At the DFT-PBEsol level, orthorhombic TiSi2 [Immm] shows a density of states N(E) averaged over approximately E_F ± 0.2 eV of 0.457 states/eV per atom and an average electron speed at the Fermi level of 5.949 10⁵ m/s. At the PBE+D4 level, monoclinic Ga2Sb2PAs3 [Cm] (same cell size and shape as Ga2Al2PAs3) shows a density of states N(E) averaged over approximately E_F ± 0.2 eV of 0.318 states/eV per atom. At the DFT-PBEsol level, rhombohedral RuNiGe4 [R-3m] (+2% equibiaxial strain in (10-10)) shows a density of states N(E) averaged over approximately E_F ± 0.2 eV of 0.495 states/eV per atom, an elastic strain energy of 5.293 meV/atom and a mean in-plane stress σ_∥ (positive = tensile) of 2.685 GPa. At the r2SCAN+rVV10 level, cubic TaRu3 [Pm-3m] shows a density of states N(E) averaged over approximately E_F ± 0.2 eV of 1.048 states/eV per atom, an average electron speed at the Fermi level of 5.102 10⁵ m/s, a Hill shear modulus of 140.3 GPa, a polycrystalline Young's modulus (Hill) of 365.2 GPa, a C11 of 427.4 GPa and a C12 of 246.7 GPa.